Calculated properties

Si on C's site near the interface of nitrided SiO2 on the polar faces of 4H-SiC (0.7 Å into the 4H-SiC from interface 1, the Si face, (0001), of 4H-SiC against nitrided SiO2, at a site bonded to 4 Si) was studied in TASK (remark: one site in one model; a metastable level in HSE06; includes a wider rearrangement of the stack; its rebonding leaves an atom further out short of a bond; not converged with the cell's size; the same calculation in HSE06 missed its lab check), where its transition level above valence band of 4H-SiC (+4/+3) equals 0.05 eV.